{"compound": "(010)-oriented orthorhombic Nb5Ge4 surface", "space_group": "#62", "method": "DFT-r2SCAN", "electron work function [eV]": 4.72}
{"compound": "(211)-oriented Heusler Ni2TiGa surface", "system": "ISPIN = 1", "method": "DFT-r2SCAN", "electron work function [eV]": 4.09}